Calculated properties

- cubic antiperovskite Ca3BiN, Te substituting for Bi (Te_Bi): r²SCAN with HSE06 band edges transition level above valence band (+1/0) 1.04 eV, transition level below conduction band (+1/0) 0.01 eV
- zinc-blende CdSe, Cd self-interstitial (Cd_i), in the growth limit that most favours this defect: r²SCAN+rVV10 with HSE06 band edges (remark: further charges may be stable) formation energy with Fermi level in mid gap 0.49 eV
- WSeS (P-3m1, No. 164), neutral S-site vacancy (V_S), Wyckoff position 2d (1/3, 2/3, 0.82), S-rich conditions: r²SCAN+rVV10 unrelaxed formation energy 3.75 eV, change of net moment 0.0 μB
- Ni2NbAl intermetallic (Fm-3m, No. 225), (110) facet, outermost layer Ni2NbAl, subsurface Ni2NbAl: r2SCAN work function 4.33 eV
- MgZn2O3 (Cc), (010) surface, ending in MgZnO2 over Zn2O2, from the bulk band edges: HSE06 electron affinity 3.37 eV
- BaMgAsF (P4/nmm, No. 129), antisite Ba on the Mg sublattice (Ba_Mg): r²SCAN with HSE06 band edges unpaired electrons (charge +1) 1, unpaired electrons (charge 0) 0.00
- strontium bismuth vanadium oxide Sr2BiV3O11 (P-1, No. 2), antisite vanadium on the Bi sublattice: r²SCAN with HSE06 band edges (remark: further charges may be stable) unpaired electrons (charge +2) 0.00, unpaired electrons (charge +1) 1, unpaired electrons (charge 0) 2, unpaired electrons (charge -1) 3
- ordered Zr0.75Ti0.25O2 (I-42m, No. 121), (001) facet, outermost layer 2 O, subsurface ZrTi, from the bulk band edges: HSE06 electron affinity 3.54 eV